When a (101)-oriented surface of AgSi2P3 in Cc, #9 is calculated with r2SCAN+rVV10, the surface energy is 0.8 J/m².